Calculated properties

4H-silicon carbide, complex of a Ga substitutional on Si and interstitial C, minimum-energy configuration at every charge state by HSE06 (remark: its two charges lie on unlike sites or axes; not checked against measurements) → ε(+/0) − E_v 1.54 eV, dε(+1/0)/dP, referenced to the VBM 0 meV/GPa, pressure coefficient of the (+1/0) transition level relative to the conduction band, as depth below the CBM 3 meV/GPa
an adatom of O on free-standing monolayer SnO by r2SCAN+rVV10 + SOC (remark: at one charge the adatom has sunk in, nearly as a split interstitial; such values missed their lab check) → ε(0/2-) − E_v 2.28 eV, E_c − ε(0/2-) 1.13 eV, Fermi-level position of the 0/-2 charge-state transition, with the vacuum level as zero -3.58 eV
zinc-blende CdTe (F-43m), Ru on Cd's site, net spin 0 μB at charge +2 and 1 μB at charge +1 by DD-r2SCAN → ε(2+/+) − E_v 0.30 eV, E_c − ε(2+/+) 1.50 eV
ceria (CeO2) (Fm-3m, No. 225), interstitial Ni atom by DD-RSH-CAM (remark: a lower state may be missing; less sure for a partly filled d or f shell; r2SCAN misplaces the host's 4f levels; this method missed its lab check) → ε(2+/0) − E_v 3.68 eV, E_c − ε(2+/0) 1.46 eV
ordered In0.125Al0.875N (Cm, No. 8), Ir substitutional on In, atomically ordered alloy by DD-RSH-CAM (remark: spin-orbit coupling matters here, and is left out; less sure for a partly filled d or f shell) → ε(2+/+) − E_v 2.04 eV, E_c − ε(2+/+) 3.18 eV, ε(+/0) − E_v 2.72 eV, E_c − ε(+/0) 2.50 eV, ε(0/-) − E_v 3.39 eV, E_c − ε(0/-) 1.83 eV
silicon carbodiimide nitride (Si2CN4) (Aea2, No. 41), Er substitutional on Si by HSE06 (remark: the host's gap may be too narrow; not checked against measurements; 4f levels left out) → ε(3+/-) − E_v 0.73 eV, E_c − ε(3+/-) 5.05 eV
carbon (C) (Fd-3m, No. 227), complex of substitutional S and an interstitial H atom, minimum-energy configuration at every charge state by DD-r2SCAN → ε(0/-) − E_v 5.48 eV, dε(0/-1)/dP, referenced to the VBM 6 meV/GPa, pressure coefficient of the (0/-1) transition level relative to the conduction band, as depth below the CBM -1 meV/GPa
wurtzite AlN (P63mc), P on N's site, net spin 1 μB at charge +1 and 0 μB at charge 0 by HISS (remark: this method missed its lab check) → ε(+/0) − E_v 1.30 eV, E_c − ε(+/0) 5.31 eV
zinc-blende ZnS (F-43m), Na on Zn's site next to Na on Zn's site, in its lowest form at each charge by r2SCAN (remark: the pair may not be bound; not checked against measurements) → ε(0/2-) − E_v 0.51 eV, dε(0/-2)/dP, referenced to the VBM 7 meV/GPa, pressure coefficient of the (0/-2) transition level relative to the conduction band, as depth below the CBM 51 meV/GPa
monoclinic gallium oxide, complex of a Fe substitutional on Ga and a Zn substitutional on Ga, minimum-energy configuration at every charge state by HSE06 (remark: the spin is unsure; not checked against measurements) → ε(+/0) − E_v 0.65 eV, dε(+1/0)/dP, referenced to the VBM 15 meV/GPa, pressure coefficient of the (+1/0) transition level relative to the conduction band, as depth below the CBM 31 meV/GPa
beta-silicon nitride (P6_3/m, No. 176), complex of a C substitutional on Si and a N vacancy defect, N site with 3 Si ligands, mean bond length 1.74 Å, net spin moment 1 μB when the charge is -2 and 0 μB when it is -3, metastable geometry at charge -3 by HSE06 (remark: the same atoms are lower as another defect) → ε(2-/3-) − E_v 5.62 eV, E_c − ε(2-/3-) 0.15 eV
bixbyite In2O3 (Ia-3), Te on O's site, net spin 0 μB at charge +6 and 1 μB at charge +5, in a metastable form at charge +6 by HISS (remark: it has rearranged away from the named sites; a lower state was found; one charge is never the lowest (negative U); an unsure charge correction; this method missed its lab check) → ε(6+/5+) − E_v 1.89 eV, E_c − ε(6+/5+) 1.66 eV
zinc telluride (ZnTe), Pb substitutional on Zn by G0W0 from r2SCAN + r2SCAN+rVV10 relaxation energies (remark: spin-orbit coupling matters here, and is left out; not converged with the cell's size; not checked against measurements) → ε(+/0) − E_v 0.77 eV
m-hafnium oxide, complex of a Si substitutional on Hf and an O vacancy defect, O site with 3 Hf ligands, mean bond length 2.08 Å, net spin moment 1 μB when the charge is +1 and 0 μB when it is 0, metastable geometry at charge 0 by r2SCAN (remark: one charge is never the lowest (negative U); this method missed its lab check) → ε(+/0) − E_v 3.76 eV, E_c − ε(+/0) 0.83 eV
ordered PbZr0.5Ti0.5O3 (R3m, No. 160), Co substitutional on Zr by r2SCAN with HSE06 band edges (remark: less sure for a partly filled d or f shell; the host's gap is unsure; this method missed its lab check) → ε(2-/3-) − E_v 3.13 eV, E_c − ε(2-/3-) 0.75 eV
monoclinic zirconia, complex of an Y substitutional on Zr and an O vacancy defect, minimum-energy configuration at every charge state by DD-r2SCAN (remark: not checked against measurements) → ε(0/-) − E_v 4.94 eV, dε(0/-1)/dP, referenced to the VBM 7 meV/GPa, pressure coefficient of the (0/-1) transition level relative to the conduction band, as depth below the CBM -5 meV/GPa
ordered Mg0.125Zn0.875Se (F-43m, No. 216), Rh substitutional on Mg, atomically ordered alloy by r2SCAN with HSE06 band edges (remark: less sure for a partly filled d or f shell; the host's gap may be too narrow) → ε(+/0) − E_v 0.62 eV, E_c − ε(+/0) 1.88 eV, ε(0/-) − E_v 2.14 eV, E_c − ε(0/-) 0.35 eV
ordered GeSe0.25S0.75 (P-1, No. 2), Br substitutional on Se, atomically ordered alloy by r2SCAN+rVV10 with HSE06 band edges (remark: may be too deep; only probably shallow; this method missed its lab check) → ε(+/0) − E_v 1.58 eV, E_c − ε(+/0) 0.03 eV
tellurobismuthite (bismuth telluride), interstitial P atom by HSE06 (remark: a lower state may be missing; spin-orbit coupling matters here, and is left out; this method missed its lab check) → ε(3+/-) − E_v 0.49 eV, E_c − ε(3+/-) 0.37 eV
Ga7AlAs8 (F-43m), Ru on Ga's site, an ordered alloy, on the 4a site with 4 As neighbours at a mean 2.46 Å by DD-RSH-CAM (remark: spin-orbit coupling matters here, and is left out; less sure for a partly filled d or f shell) → ε(+/0) − E_v 0.69 eV, E_c − ε(+/0) 1.02 eV
S-substitutional Si in freestanding ML 1T-ZrS2 by r2SCAN+rVV10 (remark: depends on the cell's size; such values missed their lab check) → ε(+/0) − E_v 1.36 eV, E_c − ε(+/0) 0.17 eV, Fermi-level position of the +1/0 charge-state transition, with the vacuum level as zero -5.44 eV
ordered In0.25Al0.75As (P-43m, No. 215), Re substitutional on Al, atomically ordered alloy by DD-RSH-CAM (remark: spin-orbit coupling matters here, and is left out; less sure for a partly filled d or f shell; a charge may not be stable) → ε(2+/+) − E_v 0.25 eV, E_c − ε(2+/+) 2.00 eV
As substituting for W in free-standing monolayer 2H-WSe2 by HSE06 (remark: such values missed their lab check) → ε(0/-) − E_v 1.12 eV, E_c − ε(0/-) 0.96 eV, Fermi-level position of the 0/-1 charge-state transition, with the vacuum level as zero -4.36 eV, ε(-/2-) − E_v 2.22 eV, E_c − ε(-/2-) -0.15 eV, Fermi-level position of the -1/-2 charge-state transition, with the vacuum level as zero -3.25 eV
ordered ZnSe0.25S0.75 (P-43m, No. 215), C substitutional on S, atomically ordered alloy by HSE06 (remark: a charge may not be stable; the host's gap may be too narrow) → ε(3+/2+) − E_v 0.33 eV, E_c − ε(3+/2+) 2.70 eV, ε(2+/+) − E_v 0.38 eV, E_c − ε(2+/+) 2.65 eV, ε(+/0) − E_v 0.40 eV, E_c − ε(+/0) 2.63 eV
cubic boron nitride, complex of a Si substitutional on B and a N vacancy defect, minimum-energy configuration at every charge state by r2SCAN (remark: not checked against measurements) → ε(+/0) − E_v 2.24 eV, dε(+1/0)/dP, referenced to the VBM -4 meV/GPa, pressure coefficient of the (+1/0) transition level relative to the conduction band, as depth below the CBM 7 meV/GPa
Cr adatom on free-standing phosphorene by HSE06 (remark: the same atoms are lower as another defect; such values missed their lab check) → ε(+/0) − E_v 0.93 eV, E_c − ε(+/0) 0.67 eV, Fermi-level position of the +1/0 charge-state transition, with the vacuum level as zero -4.53 eV
GaAl7N8 (Cm), Nb on Ga's site, an ordered alloy by r2SCAN with HSE06 band edges (remark: less sure for a partly filled d or f shell; the host's gap may be too narrow) → ε(2+/+) − E_v 2.87 eV, E_c − ε(2+/+) 2.36 eV, ε(+/0) − E_v 3.61 eV, E_c − ε(+/0) 1.62 eV, ε(0/-) − E_v 5.07 eV, E_c − ε(0/-) 0.16 eV
interstitially incorporated Sn in amorphous Zr2Al2O7, average of the lowest-energy sites of the cells by HSE06 on r2SCAN geometries (remark: not checked against measurements; a learned potential made the glass) → ε(4+/2+) − E_v 2.77 eV
tetragonal strontium titanate (I4/mcm, No. 140), Mn substitutional on Ti, total spin moment of 4 μB in the -1 charge state and 5 μB in the -2 charge state by DD-r2SCAN (remark: depends on the cell's size; may include a distortion of the host itself) → ε(-/2-) − E_v 2.91 eV, E_c − ε(-/2-) 0.84 eV
MgAl2O4 spinel (Fd-3m), Pd on Mg's site by DD-RSH-CAM (remark: less sure for a partly filled d or f shell; the host's gap may be too wide) → ε(+/0) − E_v 3.32 eV, E_c − ε(+/0) 5.92 eV, ε(0/-) − E_v 5.58 eV, E_c − ε(0/-) 3.65 eV, ε(-/2-) − E_v 8.09 eV, E_c − ε(-/2-) 1.15 eV
rutile SnO2 (P42/mnm), Al on Sn's site, net spin 2 μB at charge +1 and 1 μB at charge 0 by HSE06 → ε(+/0) − E_v 0.29 eV, E_c − ε(+/0) 2.57 eV
cubic calcium fluoride, complex of interstitial F and interstitial F, minimum-energy configuration at every charge state by HSE06 (remark: the spin is unsure; not checked against measurements) → ε(+/0) − E_v 1.05 eV, dε(+1/0)/dP, referenced to the VBM -24 meV/GPa, pressure coefficient of the (+1/0) transition level relative to the conduction band, as depth below the CBM 100 meV/GPa